Simulation summary

Q: What does DD-PBE0 on HSE06 geometries give for the C<sub>Si</sub>–N<sub>i</sub> pair in Si (charge 0, spin 1/2, about C1 symmetry, nucleus: Si with 4 Si at 2.36 to 2.45 Å, 3.37 Å from the atom with the most spin)?
A: The site spin magnetisation (Voronoi-cell integration) is 0.042 electrons.

Q: What does G₀W₀@r²SCAN + r²SCAN relaxation energies give for Ge<sub>Nb</sub> in B-Nb<sub>2</sub>O<sub>5</sub> (remark: the host's gap is unsure; the carriers probably lie mostly on the host's atoms; not converged with the cell's size; not checked against measurements)?
A: The transition level ε(0/-) measured from the VBM is 0.74 eV.

Task: estimate the HSE result for an N dangling bond (backed by two Si) near the interface of nitrided SiO2 on Si0.75Ge0.25(110) strained to Si (depth in Si<sub>0.75</sub>Ge<sub>0.25</sub> = 0.2 Å, relative to interface 2) (remark: one site in one model; the defect moves or rebonds away from this site; this method failed its lab check on Si and SiC).
Answer: trap energy E<sub>T</sub> − E<sub>V</sub> for the +1/0 transition, with respect to the Si<sub>0.75</sub>Ge<sub>0.25</sub> valence band 0.35 eV, E<sub>C</sub> − E<sub>t</sub> (+1/0, Si<sub>0.75</sub>Ge<sub>0.25</sub>) 0.54 eV, defect level (+1/0) above E<sub>V</sub> of a-SiO<sub>2</sub> 4.25 eV and (+1/0) charge transition level below the CBM of amorphous SiO<sub>2</sub> 3.22 eV

Task: estimate the r²SCAN result for P-doped Si<sub>3</sub>Ge (P-4m2, 3.12% of Ge sites substituted, 3.8×10²⁰ cm⁻³) (neutral dopants arranged periodically in an ordered alloy, fixed undoped r2SCAN cell, without spin-orbit interaction) (remark: not checked against measurements).
Answer: energy of the conduction valley at 0.33 of the way from Γ to Z relative to the band edge (undoped host) 0.189 eV and change on doping in the energy of the conduction valley at 0.33 of the way from Γ to Z relative to the band edge 0.021 eV

Task: estimate the PBEsol ΔSCF on r²SCAN+rVV10 geometries result for a surface Mo atom (bonded to 10 Mo, and to F of the adsorbate; level with the adsorbate-free surface's top heavy atom; one of 9 alike) beside reacted MoF6 (split into F4Mo (on Mo) and 2 × F (on Mo)) on bare Mo(110) (coverage 0.89 per nm²) (remark: its lab check passed, but had no case like this; other products may be lower).
Answer: molybdenum 3d5/2 electron binding energy below the Fermi level after calibration against a single experimental peak 227.78 eV and E<sub>B</sub>(Mo 3d5/2) − E<sub>B</sub>(substrate Mo 3d5/2) -0.11 eV

Task: estimate the rev-vdW-DF2//r²SCAN+rVV10 result for the reaction HCl(g) → Cl(surface) + 1/2 H2(g) on initially bare W(110), after adsorbing 10.6 Cl per nm² (0.85 nm² cell) (remark: r2SCAN+rVV10 missed its lab check).
Answer: mean ΔE<sub>rxn</sub> from zero up to this coverage -1.56 eV

Q: What does transition-state theory on HSE06-D3(BJ)//r²SCAN+rVV10 give for HfCl4 adsorbed on a full inhibitor layer of aniline (bound by aniline + OH* → C6H6N* + H2O; 4.5 per nm²), less one molecule per cell, on OH-terminated amorphous Al<sub>2</sub>O<sub>3</sub> (7.2 OH nm⁻²) (cell footprint 1.11 nm²) (remark: not checked against measurements; one patch of a glass that a learned potential made; the slab has a lower form; with estimated vibrations)?
A: The Arrhenius desorption activation energy of the intact molecule at 250 °C is 1.64 eV, the decadic logarithm of the molecular desorption rate constant in s⁻¹ at 150 °C is -2.5, the decadic logarithm of the molecular desorption rate constant in s⁻¹ at 250 °C is 1.3 and the decadic logarithm of the molecular desorption rate constant in s⁻¹ at 350 °C is 3.8.

Q: What does DD-RSH-CAM give for Pd<sub>Sn</sub> in rutile SnO<sub>2</sub> (space group P4<sub>2</sub>/mnm)?
A: The q<sub>min</sub> (lowest stable charge state) is -2 e.

Q: What does HSE06-D3(BJ)//r²SCAN+rVV10 give for the reaction O-H* + (O)2Zr(NMe2)2* → (O)3Zr(NMe2)* + HNMe2 (later ligand exchange; following O-H* + Zr(NMe2)4 → O-Zr(NMe2)3* + HNMe2 and then O-H* + O-Zr(NMe2)3* → (O)2Zr(NMe2)2* + HNMe2; the grafted Zr is bonded to four O of the surface) on hydroxylated monoclinic ZrO2(-111), with 4.5 bridging OH per nm² (1.33 nm² cell) (remark: r2SCAN+rVV10 missed its lab check on barriers; may be largely strain)?
A: The E<sub>a</sub> (relative to an intermediate) is 0.69 eV, the E<sub>b</sub>,rev referenced to the adsorbed products is 0.54 eV and the overall energy barrier including desorption (largest rise from any state to a later one) is 1.80 eV.

Q: What does r²SCAN with semicore states give for an O atom (bonded to 1 In, 1 Ga and 2 Zn at 1.84 to 2.14 Å) in amorphous indium gallium zinc oxide with an atomic ratio of In:Ga:Zn = 1:3:2 (defect-free quenched configuration #2) (remark: such values missed their lab check; a learned potential made the glass)?
A: The ¹⁷O quadrupolar coupling constant C_Q is 2.90 MHz.

Task: estimate the ωB97M-V/SMD//B3LYP-D4 result for the first TS in the Si-O bond-breaking reaction of H<sub>2</sub>PO<sub>4</sub>⁻(aq) with the SiO<sub>2</sub> model cluster Si(OSiH<sub>3</sub>)<sub>2</sub>F-OSiH<sub>3</sub> (3 further explicit waters, etchant at 1 mol/L, associative path; at this point: Si-O forms).
Answer: Wiberg bond order between the central Si and the leaving O 0.75, IAO atomic charge at the Si centre 1.95 e, IAO charge q(O) of the leaving atom -1.01 e and Wiberg bond order (WBO) of the forming silicon–oxygen bond 0.18

Q: What does transition-state theory on rev-vdW-DF2//r²SCAN+rVV10 give for bis(ethylcyclopentadienyl)ruthenium adsorbed on a full inhibitor layer of trichloro(propyl)silane (bound by Si(nPr)Cl3 → SiC3H7Cl2* + Cl*; 2.0 per nm²) on bare copper(111) (cell footprint 1.48 nm²) (remark: not checked against measurements; with estimated vibrations)?
A: The Arrhenius desorption activation energy of the intact molecule at 250 °C is 0.68 eV, the decadic logarithm of the molecular desorption rate constant in s⁻¹ at 150 °C is 10.1, the decadic logarithm of the molecular desorption rate constant in s⁻¹ at 250 °C is 11.7 and the decadic logarithm of the molecular desorption rate constant in s⁻¹ at 350 °C is 12.7.

Task: estimate the DD-r²SCAN result for As on O's site in monoclinic HfO2 (space group P21/c) (on the O site with 4 Hf neighbours at a mean 2.20 Å, net spin 0 μB at charge +3 and 1 μB at charge +2, in a metastable form at charge +2) (remark: it has rearranged away from the named sites; one charge is never the lowest (negative U)).
Answer: generalized coordinate change ΔQ, charge states +3/+2 4.33 amu^½ Å and maximum ionic displacement between the +3 and +2 charge states 0.38 Å

Q: What does ωB97M-V//ωB97X-D3(BJ) give for the gas-phase dissociation CuCp(NCMe)⁺ → Cu(NCMe) + Cp⁺ (NCMe: acetonitrile) (remark: not checked against measurements)?
A: The ΔE of dissociation at 0 K is 5.11 eV.

Q: What does HSE06 + Boltzmann transport with a constant mean free path give for Pt5SiSb (space group P4/mmm) (r2SCAN structure) (remark: not checked against measurements)?
A: The orbital MR (B ⊥ I, Bλ = 100 T nm, three-axis average) is 1.1 %, the orbital MR (B ⊥ I, Bλ = 1000 T nm, three-axis average) is 33 %, the longitudinal orbital magnetoresistance Δρ/ρ at Bℓ = 100 T nm, averaged over three axes is 0.40 % and the longitudinal orbital magnetoresistance Δρ/ρ at Bℓ = 1000 T nm, averaged over three axes is 12 %.

Task: estimate the PBE0-D3(BJ)//ωB97X-D3(BJ) result for the gas-phase dissociative ionization e⁻ + AlCl2(NEt2) → AlCl(NEt2) + Cl⁺ + 2 e⁻ (remark: not checked against measurements).
Answer: minimum energy thermochemically required for the reaction at 0 K 17.93 eV

Task: estimate the a collision-limit estimate on PBE0-D3(BJ) result for the gas-phase reaction SiH2Br2 → SiHBr2 + H (remark: not checked against measurements).
Answer: log10 of the upper-bound first-order rate constant (s⁻¹) in the high-pressure limit at 200 °C -21.9, log10 of the upper-bound first-order rate constant (s⁻¹) in the high-pressure limit at 300 °C -15.1 and log10 of the upper-bound first-order rate constant (s⁻¹) in the high-pressure limit at 400 °C -10.3

Q: What does dielectric-dependent r²SCAN hybrid on r²SCAN geometries give for Cu on Ge's site at the 90° Shockley partial in Ge (space group Fd-3m) (Burgers vector 1/6⟨112⟩, line along ⟨110⟩, glide plane (111), core structure: glide set, with the double-period reconstruction, one defect per 16.1 Å of line) (remark: the same calculation in r2SCAN missed its lab check in Si; an electronic state is unsure)?
A: The defect–dislocation interaction energy at E<sub>F</sub> = E<sub>g</sub>/2 above the VBM, attraction counted as positive, charge -1 at the core and -2 in bulk is 1.16 eV.

Q: What does ωB97X-D3(BJ) give for gaseous VO2F⁺ (doublet, cation of: fluorodioxovanadium)?
A: The charge on the V atom from Hirshfeld population analysis (HPA) is 1.13 e, the Hirshfeld q<sub>min</sub>(O) is -0.05 e, the maximum Hirshfeld partial charge among the O atoms is 0.02 e, the charge on the F atom from Hirshfeld population analysis (HPA) is -0.10 e, the Hirshfeld spin population ρ<sub>spin</sub>(V) is -0.26 and the min. Hirshfeld spin on one O atom is 0.35.

Q: What does scalar-relativistic r²SCAN give for an isolated neutral Cu–Rh atom pair (energy: CM frame, scattering: classical, potential: repulsive part, state: lowest found) (remark: not checked against measurements)?
A: The momentum-transfer cross section at 100 eV is 3.96 Å², the momentum-transfer cross section at 300 eV is 2.52 Å², the momentum-transfer cross section at 1000 eV is 1.41 Å² and the momentum-transfer cross section at 3000 eV is 0.773 Å².

Q: What does rev-vdW-DF2//r²SCAN+rVV10 give for the reaction N-H* + MoO2Cl2 → N-MoO2Cl* + HCl at a full inhibitor layer of benzenethiol (bound by PhSH + NH2* → C6H5S* + NH3; 3.4 per nm²), less one molecule per cell, on amorphous Si<sub>3</sub>N<sub>4</sub> with 4.3 NH<sub>2</sub> and 4.3 NH per 100 Å² of surface (cell footprint 1.16 nm²) (remark: not checked against measurements; its edge-sharing tetrahedra may be unusually reactive; one patch of a glass that a learned potential made; the slab has a lower form)?
A: The transition-state energy relative to the separated reactants is 0.41 eV and the E<sub>TS</sub> − E<sub>IS</sub>, with the adsorbed state as initial state (IS) is 1.27 eV.

Q: What does optB88-vdW//rev-vdW-DF2 give for WI4 adsorbed on Si-terminated tetragonal WSi2(112) (remark: the same calculation in rev-vdW-DF2 missed its lab check; the surface itself rearranges; some starts fell apart, so it may be short-lived)?
A: The adsorption energy (negative values indicate binding) is -3.76 eV and the formation energy (reference species: W(s), HI(g), H<sub>2</sub>(g)) is -4.26 eV.

Q: What does RPBE give for Ru<sub>2</sub>Si (space group Pnma) (remark: not checked against measurements)?
A: The squared Drude plasma frequency (ħω_p)² along a is 7.92 eV², the (ħω_p,b)² is 17.3 eV² and the ħ²ω_p² (Drude, E ∥ c) is 9.93 eV².

Q: What does PBEsol ΔSCF on r²SCAN+rVV10 geometries give for a surface Al atom (bonded to 3 N, and to C of the adsorbate; 0.1 Å below the adsorbate-free surface's top heavy atom) beside reacted SiMe4 (split into C3H9Si (on Al and N) and CH3 (on Al)) on bare AlN(10-10) (coverage 1.08 per nm²) (remark: its lab check passed, but had no case like this; other products may be lower)?
A: The E<sub>B</sub>(Al 2p3/2) − E<sub>B</sub>(substrate Al 2p3/2) is 0.65 eV.